optB88-vdW//rev-vdW-DF2 predicts that adsorbed cyclo-CCCH<sub>2</sub>CH<sub>2</sub>CHCHCH<sub>2</sub>CH<sub>2</sub> on the (100) surface of iridium (remark: the same calculation in rev-vdW-DF2 missed its lab check) has an energy of formation from CH<sub>4</sub>(g) and H<sub>2</sub>(g) of 5.79 eV.
r2SCAN predicts that an O atom (bonded to 1 In, 1 Ga and 1 Zn; 3.60 Å from the defect) at interstitial H (charge +1; as a hydroxyl; nearest metals Ga at 2.4 Å, Ga at 2.5 Å, In at 2.6 Å, Ga at 2.7 Å and In at 3.0 Å) in amorphous InGaZnO_x (In/Ga/Zn molar ratio 1/2/1) (remark: such values missed their lab check; a learned potential made the glass) has a ¹⁷O NMR quadrupolar coupling parameter C_Q of 5.41 MHz and an asymmetry parameter η of the electric field gradient tensor of 0.28.
DD-PBE0 on HSE06 geometries gives Au on Al's site in wurtzite AlN (space group P63mc) (charge +1, spin 3/2, about C3v symmetry, nucleus: Al with 4 N at 1.87 to 1.89 Å, 3.17 Å from the atom with the most spin, mean of 6 alike) (remark: the sign means little, as η is near 1) an aluminum-27 nuclear quadrupole coupling eQV_zz/h of -3.05 MHz.
HSE06 + one-dimensional multiphonon theory gives the carbon-hafnium pair (C<sub>Si</sub>–Hf<sub>Si</sub>) in beta-Si<sub>3</sub>N<sub>4</sub> (net spin 1 μB at charge -1 and 0 μB at charge -2) (remark: it has rearranged away from the named sites; the carrier changes its orbital on the way; one vibration describes it poorly; such values missed their lab check badly, and real capture can be far faster) an electron capture cross-section σ<sub>n</sub> at room temperature via direct multiphonon emission, defect charge q = -1 before capture of 1.1e-16 cm², an electron capture cross-section σ<sub>n</sub> at 150 K via direct multiphonon emission, defect charge q = -1 before capture of 1.5e-17 cm², an electron capture cross-section σ<sub>n</sub> at 450 K via direct multiphonon emission, defect charge q = -1 before capture of 2.7e-16 cm², a direct multiphonon electron capture coefficient at room temperature for the defect in charge state -1 of 1.5e-09 cm³/s and an activation energy of the electron capture cross-section near 300 K, charge state -1 of 0.07 eV.
r2SCAN+rVV10 predicts that the etch step SF4(g) → F (on 3 La) + SF3 (on 2 La and 1 O), with the surface's La-O formed (SF4 breaking its S-F bond) on bare hexagonal La2O3(0001) (1.20 nm² cell) (remark: not checked against measurements; the adsorbed state is a chemically bound adduct; the path starts from an adduct) has a binding energy of the reactant to the surface (negative if bound) of -1.50 eV.
HSE06-D3(BJ)//r2SCAN+rVV10 with a ωB97M-V cluster correction gives the reaction O-Mg(C5H5)* + H2 → O-MgH* + CpH (co-reactant's ligand exchange; following O-H* + MgCp2 → O-Mg(C5H5)* + CpH; the grafted Mg is bonded to one O and one OH of the surface) on OH-terminated α-cristobalite SiO<sub>2</sub>(101) with 4.9 OH nm⁻² as single silanols (1.63 nm² cell) (remark: r2SCAN+rVV10 missed its lab check on barriers) an activation energy E<sub>a</sub> measured from the adsorbed state of 1.32 eV, a transition-state energy relative to the separated reactants of 1.25 eV, an E(TS) − E(adsorbed products) of 0.71 eV and an overall barrier E<sub>b</sub> (biggest climb from any state to a downstream state, up to and including desorption) of 1.32 eV.
r2SCAN predicts that zirconium replacing Hf at the (011) twin boundary in monoclinic HfO<sub>2</sub> (substituting on the most compressed Hf site, charge 0, one solute atom per 1.13 nm²) (remark: not checked against measurements) has a segregation energy relative to a substitutional site in bulk HfO<sub>2</sub> (negative = favorable segregation) of 0.00 eV.
collision-limit rate theory on PBE0-D3(BJ)//ωB97X-D3(BJ) gives the protonolysis reaction ScBr3 + (CH3)2NNH2 → Sc(CH3N(CH3)NH)Br2 + HBr in the gas phase (remark: the same calculation in ωB97M-V missed its lab check on rates; no saddle was found, and the real rate may be far lower; the pair may be trapped as a complex) a log10 rate constant (upper bound, cm3 molecule-1 s-1, 100 °C, high-P limit) of -12.2, a log10 rate constant (upper bound, cm3 molecule-1 s-1, 200 °C, high-P limit) of -11.9, a log10 rate constant (upper bound, cm3 molecule-1 s-1, 300 °C, high-P limit) of -11.6 and a log10 rate constant (upper bound, cm3 molecule-1 s-1, 400 °C, high-P limit) of -11.4.
PBEsol gives Si lattice sites left vacant at random in TiSi (space group Pnma) (6.2 per 100 lattice sites, or 12% of the Si sites, begun with parallel moments) (remark: relaxed without spin) a shortest Si–Si distance of 2.34 Å, a smallest separation between any silicon atom and its nearest titanium neighbour of 2.48 Å and a shortest Ti–Ti distance of 2.96 Å.
HSE06 ΔSCF on r2SCAN geometries predicts that an O atom (neighbours Zn at 1.89 Å (which has 3 O), Zn at 1.96 Å (4 O), Zn at 2.00 Å (4 O), Zn at 2.04 Å (4 O); 2.74 Å from the defect) at an O vacancy (charge +2; the missing O was bonded to 1 In and 3 Zn; nearest metals Zn at 2.0 Å, Zn at 2.5 Å, In at 2.5 Å, Zn at 2.9 Å and Zn at 3.2 Å) in amorphous InGaZnO4 of low density (4.75 g/cm³) (remark: not checked against measurements; a learned potential made the glass; without the cell's charged background, about 0.2 eV higher per unit of positive charge) has an O 1s BE shift vs. mean O BE of the defect-free film of 0.06 eV.
r2SCAN+rVV10 predicts that the band of the O-H stretch of weakly hydrogen-bonded OH bonded to two Al (the higher in wavenumber of 2 such; one mode per cell) at the reacting site before the step O-H* + O-SiMe2(NMe2)* → (O)2SiMe2* + HNMe2 (earlier: SiMe2(NMe2)2 binds at O-H and loses NMe2 as HNMe2) on (0001)-oriented α-Al<sub>2</sub>O<sub>3</sub> with a hydroxylated surface (15.3 bridging OH sites/nm²) (1.4 nm² cell) has a d<sub>avg</sub> of the bonds involved in the stretching mode of 0.955 Å, a longitudinal Cartesian force constant between the bonded atoms of 51.5 eV/Å² and a H-bond length d(H···C) of 2.26 Å.
rev-vdW-DF2 predicts that RuF5* → RuF4* + F* on a RuSi(110) slab (CsCl type, Ru/Si-terminated) with a preadsorbed Cl coverage of 6.2 nm⁻² (surface cell area 0.97 nm²) (remark: the saddle has no imaginary mode on a rigid slab; the surface itself rearranges; the search may have missed a lower arrangement of the layer) has a TS Ru···F distance (bond cleavage) of 2.77 Å, a net QTAIM charge on the adsorbate in the transition state of -2.22 e and a zero-point energy contribution to the forward activation barrier of -0.01 eV.